1. Si-Ge oxidation reaction of Si(GeH3)(OH)F-GeH3 (a molecular model of SiGe) with aqueous peroxyacetic acid, 3 further explicit waters, etchant at 1 mol/L, multistep oxidation: LC-ωPBE-D3(BJ)/SMD//B3LYP-D4 (remark: this method missed its lab check; ωB97M-V's barriers for Ge and SiGe are far above those from measured etch rates) Gibbs energy of activation at 25 °C taken as the largest increase from the reactants or any preceding minimum 83.6 kJ mol⁻¹, per-bond log10 TST rate (rate in s⁻¹) for 1 M etchant at T = 25 °C -1.9
2. cubic Mo (space group Im-3m), Ru_Mo-H_i pair, 108-site supercell, 3.61 Å apart, sharing 1 host neighbour, H beside 4 Mo: r2SCAN meta-GGA (remark: not checked against measurements) binding energy of the complex (positive if association is favoured) -0.001 eV
3. the reaction HCOOH* → CHOH* + O* on Rh(111) precovered with 1.9 (Cp) per nm², 1.57 nm² cell: RPBE//rev-vdW-DF2 (remark: an adsorbed state may be short-lived) activation energy from the adsorbed reactant 1.19 eV
4. HF on Si-terminated tetragonal MoSi2(112) in the presence of preadsorbed fluorine (9.7 × 10¹⁴ atoms/cm²), 1.24 nm² cell: optB88-vdW//rev-vdW-DF2 (remark: the same calculation in rev-vdW-DF2 missed its lab check on clean surfaces; the surface itself rearranges; may include a further rebuilding of the surface) ΔE_ads (negative for stable adsorption) -0.35 eV, coverage-induced change in adsorption energy from the clean surface (positive if weaker) -0.07 eV
5. bare Cu(100) surface, C atom (bonded to O and 2 C, and to Cu of the surface; one of 2 alike) of intact adsorbed acetylacetone (enol), coverage 0.99 per nm²: RPBE ΔSCF on r²SCAN+rVV10 geometries (remark: its lab check passed, but had no case like this) C 1s core-level binding energy (CLBE, Fermi-level reference, aligned to one measured peak) 285.04 eV
6. amorphous oxide of In and Zn in the atomic ratio 1:1, O atom (neighbours Zn at 2.04 Å (which has 5 O), In at 2.11 Å (6 O), In at 2.18 Å (3 O), In at 2.23 Å (6 O); 3.4 Å from the defect) at an O vacancy (charge 0; the missing O was bonded to 2 In and 2 Zn; nearest metals In at 1.4 Å, Zn at 1.7 Å, In at 2.6 Å, Zn at 2.7 Å and Zn at 3.0 Å), 1 eV broadening, energy scale calibrated to ZnO's measured peak: r²SCAN with a full core hole (remark: not checked against measurements; a learned potential made the glass; it may ionize in a larger cell) absolute height of the 1st of 2 peaks in the oxygen K-edge absorption spectrum 1.10 Mb, absolute height of the 2nd of 2 peaks in the oxygen K-edge absorption spectrum 0.72 Mb
7. beta-Ga2O3 (space group C2/m), N on O's site next to a vacancy of Ga, on the Ga site with 4 O neighbours at a mean 1.84 Å and the O site with 3 Ga neighbours at a mean 1.87 Å, net spin 0 μB at charge +2 and 1 μB at charge +1: HISS (remark: one charge is never the lowest (negative U); the same atoms are lower as another defect; it has rearranged away from the named sites; from an extrapolated curve; such barriers missed their lab check, and real ones can be far lower) classical electron-capture energy barrier from the crossing of the configuration-coordinate curves, initial charge +2 0.03 eV
8. Se_N substitutional at a three-Ga-backed N dangling-bond site near a SiO2/polar-face Al0.25Ga0.75N interface, 1.1 Å into the Al0.25Ga0.75N from interface 2, the N face, (000-1), of Al0.25Ga0.75N against SiO2: HISS (remark: one site in one model; a metastable level in HSE06; the defect moves or rebonds away from this site; the same calculation in HSE06 missed its lab check) ε(+2/+1) − E_VBM, Al0.25Ga0.75N 1.90 eV, ε(+1/0) − E_VBM, Al0.25Ga0.75N 1.40 eV
9. intermediate along the H3O⁺-driven acid-hydrolysis pathway for cleaving the Ge-Si linkage of Ge(OH)3-SiH3 (cluster model for SiGe) in aqueous medium, 3 further explicit waters, etchant at 1 mol/L, dissociative path; at this point: with the bond broken and nothing in its place: ωB97M-V/SMD//B3LYP-D4 Ge–Si(leaving group) Wiberg bond index 0.10, IAO charge on the central Ge atom 1.76 e, IAO charge q(Si) of the leaving atom 0.76 e
10. amorphous oxide of In and Zn in the atomic ratio 1:5, O atom (bonded to 4 Zn at 1.95 to 2.00 Å), defect-free, quenched sample 5: HSE06 on r²SCAN geometries (remark: such values missed their lab check; a learned potential made the glass) oxygen-17 quadrupolar coupling C_Q 1.17 MHz
11. Nb2O5 (amorphous), reaction Nb-O + NH3 → Nb-NH2 + H-O of one molecule with one Nb-O bond, at one 2.01 Å bond picked as typical, with the attacked Nb bonded to 5 O, and the leaving O to 3 Nb at angles of 105° and 124° to the bond: transition-state theory on r²SCAN+rVV10 (remark: not checked against measurements; a learned potential made the glass; other bonds change too; the search is unsure in glasses with a metal; includes the molecule's move from another atom, where it may react more easily; rough, as the saddle's unstable mode wasn't resolved; no tunnelling or back reaction) log10 of the first-order rate constant in s⁻¹ at 400 °C for a molecule adjacent to the bond -0.3, log10 of the first-order rate constant in s⁻¹ at 900 °C for a molecule adjacent to the bond 5.2
12. In-Ga-Zn oxide (amorphous, 3:2:1 metal atomic ratio), O atom (of those within 4 Å) whose 1s level changes most at an O vacancy holding two H (charge 0): LAK on r²SCAN geometries (remark: such values missed their lab check; a learned potential made the glass; some sites include a lasting rearrangement of the glass) average magnitude of C_Q = e²qQ/h for ¹⁷O across 8 sites 2.84 MHz, unsigned ¹⁷O QCC (C_Q), min. over 8 sites 1.01 MHz, maximum magnitude of the ¹⁷O quadrupolar coupling constant C_Q over 8 sites 4.39 MHz, 1σ dispersion in the magnitude of C_Q (e²qQ/h) for ¹⁷O over 8 sites 1.35 MHz